Computed values

one-shot HSE06 on r²SCAN+rVV10 orbitals and geometries gives a free-standing (011) film of 8 cation layers cut from polar orthorhombic (Pca21) HfO2 (polar axis c, with 5 H2O taken up on each face per 37 Å² cell) (remark: not checked against measurements; some molecules are loosely bound and turn easily; sensitive to the arrangement of H; the k-mesh can miss a band edge) an ionization energy (IE) of the surface toward which the polarization points of 4.89 eV, an E_vac − E_VBM at the negative polar surface of 7.38 eV, an EA of the positively polarized surface of 0.56 eV, an electron affinity of the negative polar surface of 3.06 eV and a calculated E_g (counting any surface states) of 4.32 eV.